second transition state in the aqueous cleavage of the Si-O bond of Si(OSiH3)F2-OSiH3 (a cluster model of SiO2) by water (helped by F⁻), 3 further explicit waters, etchant at 1 mol/L, associative path; at this point: H transfer / B3LYP-D4/C-PCM / Si-O distance (bond to the leaving group): 1.658 Å / magnitude of the imaginary frequency: 122 cm-1
LaTe3 (space group Cmcm), r2SCAN structure, axes a < c < b / r2SCAN + spin-orbit coupling (remark: without dispersion, so weakly bound layers or chains may lie too far apart) / ballistic conductance per area (across the (111) plane): 0.377 ×10¹⁵ S/m²
a-In-Zn-O (cation ratio In:Zn = 1:5), O atom (bonded to 4 Zn; 3.11 Å from the defect) at an O vacancy (charge 0; the missing O was bonded to 1 In and 3 Zn; nearest metals Zn at 1.7 Å, Zn at 1.8 Å, Zn at 2.1 Å, In at 2.2 Å and Zn at 2.9 Å) / r2SCAN (remark: such values missed their lab check; a learned potential made the glass; it may ionize in a larger cell) / quadrupole coupling C_Q of ¹⁷O: 2.55 MHz / field-gradient asymmetry η: 0.79
the reaction 3/2 [RhCl(CO)2]2(g) + 11/4 Si2H6(g) → Rh3Si4(s) + 3/2 SiCl2(g) + 6 CO(g) + 33/4 H2(g) / ωB97M(2) with measured sublimation enthalpies and rev-vdW-DF2's formation energy of the solid (remark: the same calculation in ωB97M-V missed its lab check) / reaction enthalpy at 298 K: -2.94 eV